First-principles data

RbCrUO₆ (P2₁/c) was studied in r2SCAN+U, where its formation energy equals -2.69 eV/atom.
Within DFT-HSE06, Mg₆ZrO₈ (Fm3̄m) is found to have a formation energy of -2.83 eV/atom.
Within DFT-r2SCAN, FeCo₅Ga₂ (I4/mmm) is found to have a formation energy of -0.13 eV/atom.
La₃GaGe₃ (Imm2) was studied in DFT-r2SCAN, where its formation energy equals -0.88 eV/atom.
GaSI (I4₁/a) was studied in r2SCAN+rVV10, where its formation energy equals -0.72 eV/atom.
Within DFT-r2SCAN, Tl₂VF₅ (P4/mmm) is found to have a formation energy of -2.62 eV/atom.
Nb₅Te₄ (I4/m) was studied in DFT-r2SCAN, where its formation energy equals -0.44 eV/atom.
Within optB86b-vdW, RhPd (R3̄m) is found to have a formation energy of 0.03 eV/atom.
Within DFT-r2SCAN, CdAsP (Pna21) is found to have a formation energy of -0.15 eV/atom.
PdPtGe₂ (P2₁/m) was studied in DFT-r2SCAN, where its formation energy equals -0.46 eV/atom.
Ca3Ag2Ga9 (Immm) was studied in DFT-r2SCAN, where its formation energy equals -0.43 eV/atom.
Within DFT-r2SCAN, CuSbS (Pmn2₁) is found to have a formation energy of -0.14 eV/atom.
Zr₄ZnGa₃ (Pmm2) was studied in DFT-r2SCAN, where its formation energy equals -0.60 eV/atom.
ordered ZnTe₀.₈Se₀.₂ (R3m) was studied in DFT-r2SCAN, where its formation energy equals -0.61 eV/atom.
CuAu-ordered Ga₀.₅Al₀.₅N (P4̄m2) was studied in DFT-HSE06, where its formation energy equals -1.02 eV/atom.
Within r2SCAN+U+rVV10, BaYbCo₄O₇ (Cc) is found to have a formation energy of -1.95 eV/atom.